DFT (r2SCAN) gives YbThGe2O7 (space group C2, monoclinic) a main component Vzz of the EFG tensor at Th of -46.4 ×10²¹ V/m², a Th quadrupolar asymmetry parameter ηQ of 0.92, a size of the Th NMR quadrupolar coupling CQ of 3492 MHz, a highest-frequency Th NQR line of 937 MHz, a main component Vzz of the EFG tensor at Ge of 6.13 ×10²¹ V/m² and a Ge quadrupolar asymmetry parameter ηQ of 0.15.
DFT (r2SCAN) predicts that Ti6CO2 (space group Pnnm, orthorhombic) has a main component Vzz of the EFG tensor at C of -0.45 ×10²¹ V/m², a C quadrupolar asymmetry parameter ηQ of 0.25, a main component Vzz of the EFG tensor at O of 0.41 ×10²¹ V/m², an O quadrupolar asymmetry parameter ηQ of 0.65, a size of the O NMR quadrupolar coupling CQ of 0.254 MHz and a highest-frequency O NQR line of 0.071 MHz.
DFT (r2SCAN) gives Rb3OsO4(OH)2 (space group P21/m) a main component Vzz of the EFG tensor at H of 3.92 ×10²¹ V/m², a H quadrupolar asymmetry parameter ηQ of 0.05, a size of the H NMR quadrupolar coupling CQ of 0.271 MHz and a highest-frequency H NQR line of 0.207 MHz.
r2SCAN+rVV10 predicts that Fr2AuI7 (space group I4/mmm, tetragonal) has a main component Vzz of the EFG tensor at Fr of -0.116 ×10²¹ V/m² and a Fr quadrupolar asymmetry parameter ηQ of 0.00.
r2SCAN+rVV10 predicts that InGaZrBr6 (space group P-31c, trigonal) has a main component Vzz of the EFG tensor at Br of -12.3 ×10²¹ V/m², a Br quadrupolar asymmetry parameter ηQ of 0.87, a size of the Br NMR quadrupolar coupling CQ of 91.6 MHz and a highest-frequency Br NQR line of 51.3 MHz.
r2SCAN+U gives Ni2InSbO6 (space group R3, rhombohedral) a main component Vzz of the EFG tensor at In of 4.72 ×10²¹ V/m², an In quadrupolar asymmetry parameter ηQ of 0.00, a size of the In NMR quadrupolar coupling CQ of 88.1 MHz, a highest-frequency In NQR line of 14.7 MHz, a main component Vzz of the EFG tensor at Sb of 1.89 ×10²¹ V/m² and a Sb quadrupolar asymmetry parameter ηQ of 0.00.
r2SCAN+rVV10 gives C2H14F4O5SZr (space group P-1, triclinic) a main component Vzz of the EFG tensor at Zr of 5.49 ×10²¹ V/m², a Zr quadrupolar asymmetry parameter ηQ of 0.34, a size of the Zr NMR quadrupolar coupling CQ of 23.4 MHz, a highest-frequency Zr NQR line of 6.86 MHz, a main component Vzz of the EFG tensor at S of -21.9 ×10²¹ V/m² and a S quadrupolar asymmetry parameter ηQ of 0.56.
DFT (r2SCAN) predicts that AgIn3Ga (space group Cmce, orthorhombic) has a main component Vzz of the EFG tensor at Ag of -4.08 ×10²¹ V/m², an Ag quadrupolar asymmetry parameter ηQ of 0.23, a main component Vzz of the EFG tensor at Ga of 4.88 ×10²¹ V/m², a Ga quadrupolar asymmetry parameter ηQ of 0.90, a size of the Ga NMR quadrupolar coupling CQ of 20.2 MHz and a highest-frequency Ga NQR line of 11.4 MHz.
DFT (r2SCAN) predicts that BaNi2Sn (space group R-3m, rhombohedral) has a main component Vzz of the EFG tensor at Ba of -16.2 ×10²¹ V/m², a Ba quadrupolar asymmetry parameter ηQ of 0.00, a size of the Ba NMR quadrupolar coupling CQ of 92.7 MHz, a highest-frequency Ba NQR line of 46.3 MHz, a main component Vzz of the EFG tensor at Ni of 3.70 ×10²¹ V/m² and a Ni quadrupolar asymmetry parameter ηQ of 0.00.
DFT (r2SCAN) predicts that tetragonal barium tungstate has a main component Vzz of the EFG tensor at Ba of -5.84 ×10²¹ V/m², a Ba quadrupolar asymmetry parameter ηQ of 0.00, a size of the Ba NMR quadrupolar coupling CQ of 33.3 MHz, a highest-frequency Ba NQR line of 16.7 MHz, a main component Vzz of the EFG tensor at W of 9.19 ×10²¹ V/m² and a W quadrupolar asymmetry parameter ηQ of 0.00.
DFT (r2SCAN) gives Ca2Zr7O16 (space group R-3) a main component Vzz of the EFG tensor at Ca of -1.17 ×10²¹ V/m², a Ca quadrupolar asymmetry parameter ηQ of 0.00, a size of the Ca NMR quadrupolar coupling CQ of 1.16 MHz and a highest-frequency Ca NQR line of 0.248 MHz.
DFT (r2SCAN) gives NbV2Pd6 (space group C2/m) a main component Vzz of the EFG tensor at Nb of 5.01 ×10²¹ V/m², a Nb quadrupolar asymmetry parameter ηQ of 0.42, a size of the Nb NMR quadrupolar coupling CQ of 38.8 MHz, a highest-frequency Nb NQR line of 6.37 MHz, a main component Vzz of the EFG tensor at V of 3.28 ×10²¹ V/m² and a V quadrupolar asymmetry parameter ηQ of 0.51.
DFT (r2SCAN) predicts that WAlGe (space group P3212) has a main component Vzz of the EFG tensor at Ge of -5.65 ×10²¹ V/m², a Ge quadrupolar asymmetry parameter ηQ of 0.05, a size of the Ge NMR quadrupolar coupling CQ of 26.8 MHz and a highest-frequency Ge NQR line of 4.46 MHz.
DFT (r2SCAN) predicts that Ta2NbIr (space group Ama2, orthorhombic) has a main component Vzz of the EFG tensor at Nb of 7.99 ×10²¹ V/m², a Nb quadrupolar asymmetry parameter ηQ of 0.15, a size of the Nb NMR quadrupolar coupling CQ of 61.8 MHz and a highest-frequency Nb NQR line of 10.3 MHz.
DFT (r2SCAN) gives Gd2Cu2O2TeSe (space group P4mm) a main component Vzz of the EFG tensor at Cu of 1.02 ×10²¹ V/m², a Cu quadrupolar asymmetry parameter ηQ of 0.11, a size of the Cu NMR quadrupolar coupling CQ of 5.43 MHz, a highest-frequency Cu NQR line of 2.72 MHz, a main component Vzz of the EFG tensor at O of 0.55 ×10²¹ V/m² and an O quadrupolar asymmetry parameter ηQ of 0.77.
DFT (r2SCAN) gives LaPdGa3 (space group I-4m2, tetragonal) a main component Vzz of the EFG tensor at La of 3.29 ×10²¹ V/m², a La quadrupolar asymmetry parameter ηQ of 0.00, a size of the La NMR quadrupolar coupling CQ of 16.4 MHz, a highest-frequency La NQR line of 3.51 MHz, a main component Vzz of the EFG tensor at Pd of -3.32 ×10²¹ V/m² and a Pd quadrupolar asymmetry parameter ηQ of 0.00.
DFT (r2SCAN) predicts that Ni3Zn3Ge (space group R-3m, rhombohedral) has a main component Vzz of the EFG tensor at Ni of 2.76 ×10²¹ V/m², a Ni quadrupolar asymmetry parameter ηQ of 0.54, a size of the Ni NMR quadrupolar coupling CQ of 10.8 MHz, a highest-frequency Ni NQR line of 5.66 MHz, a main component Vzz of the EFG tensor at Zn of 6.68 ×10²¹ V/m² and a Zn quadrupolar asymmetry parameter ηQ of 0.45.
r2SCAN+rVV10 gives SrLaTe2 (space group R-3m, rhombohedral) a main component Vzz of the EFG tensor at Sr of -0.31 ×10²¹ V/m², a Sr quadrupolar asymmetry parameter ηQ of 0.00, a size of the Sr NMR quadrupolar coupling CQ of 2.29 MHz, a highest-frequency Sr NQR line of 0.382 MHz, a main component Vzz of the EFG tensor at La of -0.36 ×10²¹ V/m² and a La quadrupolar asymmetry parameter ηQ of 0.00.
DFT (r2SCAN) predicts that Pt5InGa (space group P4/mmm, tetragonal) has a main component Vzz of the EFG tensor at In of -0.70 ×10²¹ V/m², an In quadrupolar asymmetry parameter ηQ of 0.00, a size of the In NMR quadrupolar coupling CQ of 13.1 MHz, a highest-frequency In NQR line of 2.18 MHz, a main component Vzz of the EFG tensor at Ga of -0.59 ×10²¹ V/m² and a Ga quadrupolar asymmetry parameter ηQ of 0.00.
DFT (r2SCAN) gives RuRh2IrGa4 (space group R-3m, rhombohedral) a main component Vzz of the EFG tensor at Ru of -1.31 ×10²¹ V/m², a Ru quadrupolar asymmetry parameter ηQ of 0.00, a size of the Ru NMR quadrupolar coupling CQ of 14.6 MHz, a highest-frequency Ru NQR line of 4.37 MHz and a main component Vzz of the EFG tensor at Rh of -0.01 ×10²¹ V/m².
r2SCAN+rVV10 predicts that AgAl5Te8 (space group C2, monoclinic) has a main component Vzz of the EFG tensor at Ag of 0.98 ×10²¹ V/m² and an Ag quadrupolar asymmetry parameter ηQ of 0.78.
DFT (r2SCAN) gives scandium oxysulfide (space group P6_3/mmc, hexagonal) a main component Vzz of the EFG tensor at Sc of 0.68 ×10²¹ V/m², a Sc quadrupolar asymmetry parameter ηQ of 0.00, a size of the Sc NMR quadrupolar coupling CQ of 3.59 MHz, a highest-frequency Sc NQR line of 0.770 MHz, a main component Vzz of the EFG tensor at O of -1.79 ×10²¹ V/m² and an O quadrupolar asymmetry parameter ηQ of 0.00.
DFT (r2SCAN) predicts that Pt8As (space group I4/mmm, tetragonal) has a main component Vzz of the EFG tensor at As of -0.33 ×10²¹ V/m², an As quadrupolar asymmetry parameter ηQ of 0.00, a size of the As NMR quadrupolar coupling CQ of 2.49 MHz and a highest-frequency As NQR line of 1.25 MHz.
r2SCAN+rVV10 gives K2AgSnCl8 (space group P-1, triclinic) a main component Vzz of the EFG tensor at Sn of 6.66 ×10²¹ V/m² and a Sn quadrupolar asymmetry parameter ηQ of 0.30.